Calculated properties

formula; functional; remark; result
the reaction CH3N(C)CH2* → CH3N(C)CH* + H* on Rh(111); rev-vdW-DF2; this method missed its lab check; activation energy (Ea) relative to the adsorbed reactant state 0.79 eV
the reaction cyclo[CH2CH2CH2CH2CH]* → cyclo[CH2CH2CH2CHCH]* + H* on Ir(111); harmonic transition-state theory on RPBE//rev-vdW-DF2; -; "log10 of the forward rate constant in s⁻¹ at 200 °C 9.6; log10 of the forward rate constant in s⁻¹ at 300 °C 10.2; log10 of the forward rate constant in s⁻¹ at 400 °C 10.7; log10 kb (s⁻¹ per site, unit coverages) at 300 °C 7.0"